Task: estimate the DFT (r2SCAN) result for YV₆Sn₄Ge₂ in #191.
Answer: average net Bader charge per Y atom 1.62 e, average net Bader charge per V atom 0.57 e, average net Bader charge per Sn atom -0.62 e and average net Bader charge per Ge atom -1.29 e

Task: estimate the r2SCAN+rVV10 result for Rb₂AgCl₃ in #62.
Answer: average net Bader charge per Rb atom 0.85 e, average net Bader charge per Ag atom 0.53 e and average net Bader charge per Cl atom -0.75 e

Q: What does r2SCAN+rVV10 give for LiHCO₃ in #2?
A: The average net Bader charge per Li atom is 0.91 e, the average net Bader charge per H atom is 0.67 e, the average net Bader charge per C atom is 2.38 e and the average net Bader charge per O atom is -1.32 e.

Task: estimate the DFT (r2SCAN) result for Zr₃TiZn₄ in #123.
Answer: average net Bader charge per Zr atom 1.09 e, average net Bader charge per Ti atom 1.08 e and average net Bader charge per Zn atom -1.09 e

Task: estimate the DFT (r2SCAN) result for ThCr₄Al₈ in #139.
Answer: average net Bader charge per Th atom 1.45 e, average net Bader charge per Cr atom -0.45 e and average net Bader charge per Al atom 0.04 e

Q: What does DFT (r2SCAN) give for ScTaCo2Bi2 in Pmn21?
A: The average net Bader charge per Sc atom is 1.48 e, the average net Bader charge per Ta atom is 1.16 e, the average net Bader charge per Co atom is -0.86 e and the average net Bader charge per Bi atom is -0.46 e.

Q: What does r2SCAN+rVV10 give for C₁₁H₂₀PPd in #2?
A: The average net Bader charge per Pd atom is 0.12 e, the average net Bader charge per C atom is -0.22 e, the average net Bader charge per P atom is 1.80 e and the average net Bader charge per H atom is 0.02 e.

Q: What does r2SCAN+rVV10 give for TiTa₂Se₄S₂ in #156?
A: The average net Bader charge per Ti atom is 1.80 e, the average net Bader charge per Ta atom is 1.64 e, the average net Bader charge per Se atom is -0.80 e and the average net Bader charge per S atom is -0.92 e.

Q: What does r2SCAN+rVV10 give for Fr₂US₄ in #139?
A: The average net Bader charge per Fr atom is 0.83 e, the average net Bader charge per U atom is 2.16 e and the average net Bader charge per S atom is -0.95 e.

Task: estimate the r2SCAN+rVV10 result for La₆Sn₂Te₃Se in #12.
Answer: average net Bader charge per La atom 1.53 e, average net Bader charge per Sn atom -1.80 e, average net Bader charge per Te atom -1.38 e and average net Bader charge per Se atom -1.48 e

Task: estimate the DFT (r2SCAN) result for AgGaSiO4 in I-4.
Answer: average net Bader charge per Ag atom 0.69 e, average net Bader charge per Ga atom 2.02 e, average net Bader charge per Si atom 3.32 e and average net Bader charge per O atom -1.51 e

Task: estimate the r2SCAN+rVV10 result for RhIBr₂ in #12.
Answer: average net Bader charge per Rh atom 0.56 e, average net Bader charge per I atom -0.01 e and average net Bader charge per Br atom -0.28 e